DD-r2SCANH with spin-orbit coupling run on RaBaSn2O6 (P4/mmm) finished: energy by which the lowest direct gap exceeds the band gap with the DD-r2SCANH functional = 0.15 eV
DD-r2SCANH with spin-orbit coupling run on PZT 50/50 (R3m, no. 160) finished: energy by which the lowest direct gap exceeds the band gap with the DD-r2SCANH functional = 0.00 eV
DD-r2SCANH run on beta-boric oxide finished: energy by which the lowest direct gap exceeds the band gap with the DD-r2SCANH functional = 0.22 eV
DD-r2SCANH run on LiC2O2 (I-4, no. 82) finished: energy by which the lowest direct gap exceeds the band gap with the DD-r2SCANH functional = 0.12 eV
DD-r2SCANH with spin-orbit coupling run on diindium triselenide (Cc, no. 9) finished: energy by which the lowest direct gap exceeds the band gap with the DD-r2SCANH functional = 0.00 eV
DD-r2SCANH with spin-orbit coupling run on BaZnOTe (R3m) finished: energy by which the lowest direct gap exceeds the band gap with the DD-r2SCANH functional = 0.08 eV
DD-r2SCANH with spin-orbit coupling run on lanthanum trifluoride (Pmmn, no. 59) finished: energy by which the lowest direct gap exceeds the band gap with the DD-r2SCANH functional = 0.33 eV
DD-r2SCANH with spin-orbit coupling run on SrPb(CO3)2 (Pm, no. 6) finished: energy by which the lowest direct gap exceeds the band gap with the DD-r2SCANH functional = 0.19 eV
DD-r2SCANH with spin-orbit coupling run on cadmium hydroxybromide (P63mc, no. 186) finished: energy by which the lowest direct gap exceeds the band gap with the DD-r2SCANH functional = 0.00 eV
DD-r2SCANH with spin-orbit coupling run on WMo2Se4S2 (P3m1, no. 156) finished: energy by which the lowest direct gap exceeds the band gap with the DD-r2SCANH functional = 0.21 eV
DD-r2SCANH with spin-orbit coupling run on YSc2Se3I3 (Pmmn, no. 59) finished: energy by which the lowest direct gap exceeds the band gap with the DD-r2SCANH functional = 0.08 eV
DD-r2SCANH with spin-orbit coupling run on RaZrO3 (Pm-3m, no. 221) finished: energy by which the lowest direct gap exceeds the band gap with the DD-r2SCANH functional = 0.01 eV
DD-r2SCANH with spin-orbit coupling run on LiCu3Te2 (R-3m) finished: energy by which the lowest direct gap exceeds the band gap with the DD-r2SCANH functional = 0.03 eV
DD-r2SCANH with spin-orbit coupling run on Ge2C (P42/ncm, no. 138) finished: energy by which the lowest direct gap exceeds the band gap with the DD-r2SCANH functional = 0.00 eV
DD-r2SCANH with spin-orbit coupling run on HgAsO3 (P-31m) finished: energy by which the lowest direct gap exceeds the band gap with the DD-r2SCANH functional = 0.33 eV
DD-r2SCANH with spin-orbit coupling run on wurtz-stannite copper zinc silicon sulfide finished: energy by which the lowest direct gap exceeds the band gap with the DD-r2SCANH functional = 0.00 eV